OFR2 run on Ag2SrBaSbAs in C2/m, monoclinic (remark: doubtful: it includes the strain energy of another functional's geometry) finished: E_f = -0.84 eV per atom